First-principles data

compound & space group & system & functional & remark & E$_{f}$ [eV] \\
\hline
hexagonal Sn$_{3}$Zr$_{5}$S & #193 & neutral vacant Sn site (VSn), 36-atom supercell, referenced to the pure elements & HSE & doubtful: it includes the strain energy of another functional's geometry & 4.0 \\
tavorite-type FeLiSO$_{4}$F & - & neutral vacant S site (VS), 32-atom supercell, referenced to the pure elements & HSE & doubtful: it includes the strain energy of another functional's geometry & 7.6 \\
Ge5Si9C2 & Pm & neutral C vacancy (next to 4 Si), 32-atom cell, from the pure elements & MACE-MPA-0 (machine-learned potential) & - & 0.6 \\
monoclinic Mo$_{2}$WTaS$_{8}$ & #6 & neutral vacant S site (VS) (site 5 of 8), 24-atom supercell, referenced to the pure elements & PET-OMAD-S (machine-learned potential) & doubtful: it includes the strain energy of another functional's geometry & 3.3 \\
monoclinic Al$_{2}$In$_{2}$N$_{3}$P & #6 & neutral antisite In on the P sublattice (InP) (next to 2 Al and 2 In), 32-atom supercell, referenced to the pure elements & r2SCAN+D3(BJ)-ATM & - & 2.7 \\
trigonal Al$_{3}$Fe$_{8}$Nb & #156 & neutral vacant Fe site (VFe) (site 4 of 4), 36-atom supercell, referenced to the pure elements & r²SCAN & - & 1.4 \\
BaGaSbF & P4/nmm & neutral F vacancy, 32-atom cell, from the pure elements & PET-MAD-S 1.6 (machine-learned potential) & - & 6.0 \\
orthorhombic ordered Sc$_{0.25}$Al$_{0.75}$N & #38 & neutral interstitial O atom ($\mathrm{O_{i}}$), 64-atom supercell, referenced to the pure elements & OFR2 & doubtful: it includes the strain energy of another functional's geometry & 0.0 \\
trigonal AlMo$_{2}$ & #164 & neutral antisite Al on the Mo sublattice (AlMo), 27-atom supercell, Al-rich conditions & HSE & doubtful: it includes the strain energy of another functional's geometry & -0.3 \\
tetragonal FeGdSi & #129 & neutral vacant Si site (VSi), 24-atom supercell, referenced to the pure elements & r²SCAN & doubtful & 2.7 \\
Ca6ZrSe8 & Fm-3m & neutral Se vacancy (6-fold site), 30-atom cell, from the pure elements & SevenNet-0 (machine-learned potential) & - & 3.2 \\
monoclinic Al$_{6}$AsSb$_{5}$ & #8 & neutral antisite As on the Sb sublattice (AsSb) (site 5 of 5), 48-atom supercell, referenced to the pure elements & LDA & doubtful: it includes the strain energy of another functional's geometry & -0.4 \\
MgCdZn2O4 & Pmm2 & neutral Zn vacancy, 32-atom cell, from the pure elements & r²SCAN & - & 6.4 \\
KAgZrF6 & P312 & neutral K interstitial, 27-atom cell, from the pure elements & PET-OMat-S (machine-learned potential) & - & -2.0 \\
TiRhPdCu & Pmmm & neutral Pd-on-Ti antisite, 32-atom cell, from the pure elements & PET-MAD-S 1.6 (machine-learned potential) & - & 1.8 \\
La5Ag2In & I4/mcm & neutral La vacancy (14-fold site), 32-atom cell, from the pure elements & PET-OMat-S (machine-learned potential) & - & 1.1 \\
orthorhombic Bi$_{2}$Rh$_{2}$Y & #59 & neutral vacant Bi site (VBi) (10-fold site), 30-atom supercell, referenced to the pure elements & r2SCAN+SOC & doubtful: it includes the strain energy of another functional's geometry & 0.9 \\
tetragonal InZn$_{4}$Ag$_{3}$La$_{2}$ & #115 & neutral antisite In on the Ag sublattice (InAg) (5-fold site), 30-atom supercell, referenced to the pure elements & GGA-PBEsol & - & -0.3 \\
monoclinic GaAg$_{5}$Ba$_{6}$ & #12 & neutral vacant Ag site (VAg) (site 3 of 3), 24-atom supercell, referenced to the pure elements & rev-vdW-DF2 & doubtful: it includes the strain energy of another functional's geometry & 0.6 \\
tetragonal NpAs$_{2}$ & #129 & neutral vacant As site (VAs) (5-fold site), 24-atom supercell, As-rich conditions & GGA-PBEsol & - & 2.4 \\
glaserite-type Rb$_{1.5}$Na$_{0.5}$RuO$_{4}$ & - & neutral vacant O site (VO) (2-fold site), 42-atom supercell, referenced to the pure elements & GGA-PBEsol & - & 2.2 \\
B2 TlSm & - & neutral vacant Tl site (VTl), 32-atom supercell, Sm-rich conditions & MACE-MPA-0 (machine-learned potential) & - & 0.6 \\
Sr2Au2Ge3 & P21/m & neutral Au interstitial, 28-atom cell, from the pure elements & HSE & doubtful: it includes the strain energy of another functional's geometry & 1.0 \\
monoclinic Ti$_{3}$SiO$_{8}$ & #6 & neutral antisite Si on the Ti sublattice (SiTi) (site 1 of 3), 24-atom supercell, referenced to the pure elements & MACE-MPA-0+D3(BJ) (machine-learned potential) & - & 0.9 \\
tetragonal Cu$_{6}$ScSi$_{2}$ & #123 & neutral antisite Si on the Cu sublattice (SiCu) (12-fold site), 36-atom supercell, referenced to the pure elements & HSE & doubtful: it includes the strain energy of another functional's geometry & -0.6 \\
cubic La$_{4}$PoTe$_{3}$ & #221 & neutral vacant Po site (VPo), 32-atom supercell, referenced to the pure elements & GGA-PBEsol & - & 3.3 \\
LaYCN2O2 & P3m1 & neutral O vacancy (next to 1 La and 3 Y), 28-atom cell, from the pure elements & HSE & doubtful: it includes the strain energy of another functional's geometry & 6.7 \\
tetragonal Sn$_{4}$Ni$_{3}$PdSr$_{2}$ & #115 & neutral antisite Ni on the Sn sublattice (NiSn) (site 3 of 3), 30-atom supercell, referenced to the pure elements & r²SCAN & - & 2.0 \\
cubic AlZnPtRu & #216 & neutral antisite Al on the Ru sublattice (AlRu), 32-atom supercell, referenced to the pure elements & GGA-PBEsol & - & 0.4 \\
hexagonal ZrMg$_{14}$Ca & #187 & neutral antisite Ca on the Mg sublattice (CaMg) (next to 2 Ca and 10 Mg), 32-atom supercell, referenced to the pure elements & LDA & doubtful: it includes the strain energy of another functional's geometry & 0.1 \\
monoclinic AlSc$_{5}$YN$_{7}$ & #8 & neutral antisite Y on the Sc sublattice (YSc) (site 4 of 5), 28-atom supercell, referenced to the pure elements & HSE & doubtful: it includes the strain energy of another functional's geometry & 0.9 \\
rhombohedral Bi$_{2}$Sb$_{2}$S$_{3}$ & #166 & neutral antisite Bi on the Sb sublattice (BiSb), 28-atom supercell, referenced to the pure elements & PET-OMat-S+D3(BJ) (machine-learned potential) & - & 0.0 \\